{"formula": "amorphous-phase InGaZnO4", "case": "O atom (bonded to 1 In, 2 Ga and 1 Zn; 3.55 Å from the defect) at an O vacancy (charge 0; the missing O was bonded to 2 In, 1 Ga and 1 Zn; nearest metals In at 1.9 Å, Zn at 2.0 Å, Ga at 2.0 Å, In at 2.1 Å and Zn at 3.3 Å)", "xc": "DFT (r2SCAN)", "remark": "not checked against measurements; a learned potential made the glass; with the core hole its sign may differ", "initial-state O 1s binding-energy shift (relative to its element's mean in the defect-free film) [eV]": 0.66, "initial-state O 1s binding-energy shift (relative to the same atom without the defect) [eV]": -0.01}